DFT results

The (001) surface of Ba2TiO4 [I4/mmm] was studied in r2SCAN, where its specific surface energy equals 0.4 J/m2.
Within r²SCAN+rVV10, the (010) MnZnCdTe3 surface [No. 44] is found to have a specific surface energy of 0.4 J/m2.
Within r2SCAN, the (10-11) Sn4Zr5 surface [No. 193] is found to have a specific surface energy of 1.5 J/m2.
the (132) PbLiCl3 surface [No. 63] was studied in r²SCAN+rVV10, where its specific surface energy equals 0.3 J/m2.